Calculated properties

Calculations on the (10-10) surface of Ca2F6Pb (P-3m1, No. 164) (13.9 Å thick) with GGA-PBE yield a surface energy of 0.51 J/m².